Computed values

Within transition-state theory on HSE06-D3(BJ)//r2SCAN+rVV10, the reaction O-H* + Hf(NO3)4 → O-Hf(NO3)3* + HNO3 at a full inhibitor layer of (dimethylamino)trimethylsilane (bound by SiMe3(NMe2) + H* → SiC3H9* + C2H7N; 2.8 per nm²), less one molecule per cell, on OH-terminated amorphous SiO2 (4.1 OH nm⁻²) (cell footprint 1.45 nm², gas pressure set to 10 Pa) (remark: not checked against measurements; one patch of a glass that a learned potential made; the slab has a lower form; with estimated vibrations) is found to have an Arrhenius activation energy for reaction from the adsorbed state (250 °C) of 0.35 eV, a log10 k_fwd (k_fwd in s⁻¹, adsorbed reactant) at 250 °C of 9.7, a lg(k_rev/s⁻¹), T = 250 °C of 12.3, an Ea for desorption of the gaseous product (Arrhenius, 250 °C) of 0.62 eV, a log10[k_des(product) (s⁻¹)] at 250 °C of 12.0 and a log10 of the reaction probability per surface collision at 250 °C of -3.3.